HSE run on Sr2Zn2BiAsF2 [Imma] finished: mean separation ⟨d⟩ between arsenic and its 4 closest neighbors = 2.583 angstrom
GGA-PBEsol run on Al10As7Ga2PSb4 [Cm] finished: mean separation ⟨d⟩ between arsenic and its 4 closest neighbors = 2.491 angstrom, mean separation ⟨d⟩ between phosphorus and its 4 closest neighbors = 2.431 angstrom
HSE run on Ga2Al8P4SbAs5 [C2] finished: mean separation ⟨d⟩ between arsenic and its 4 closest neighbors = 2.448 angstrom, mean separation ⟨d⟩ between antimony and its 4 closest neighbors = 2.584 angstrom
HSE run on Al2AsGaIn3P5 [Cm] finished: mean separation ⟨d⟩ between arsenic and its 4 closest neighbors = 2.491 angstrom, mean separation ⟨d⟩ between phosphorus and its 4 closest neighbors = 2.473 angstrom
r²SCAN run on AsGa2Sb [Cm] finished: mean separation ⟨d⟩ between arsenic and its 4 closest neighbors = 2.500 angstrom, mean separation ⟨d⟩ between antimony and its 4 closest neighbors = 2.617 angstrom
r²SCAN run on AsGa4Sb3 [Cm] finished: mean separation ⟨d⟩ between arsenic and its 4 closest neighbors = 2.523 angstrom, mean separation ⟨d⟩ between antimony and its 4 closest neighbors = 2.636 angstrom
r²SCAN run on Al2As3In4P2Sb [Pm] finished: mean separation ⟨d⟩ between arsenic and its 4 closest neighbors = 2.591 angstrom, mean separation ⟨d⟩ between antimony and its 4 closest neighbors = 2.742 angstrom
HSE06+D3 run on Li4H16As3PC4O12 [P1] finished: mean separation ⟨d⟩ between arsenic and its 4 closest neighbors = 1.746 angstrom
GGA-PBEsol run on Al5As3PSb [Cm] finished: mean separation ⟨d⟩ between arsenic and its 4 closest neighbors = 2.467 angstrom, mean separation ⟨d⟩ between antimony and its 4 closest neighbors = 2.624 angstrom
GGA-PBEsol run on Al5As3BiInP2 [P1] finished: mean separation ⟨d⟩ between arsenic and its 4 closest neighbors = 2.495 angstrom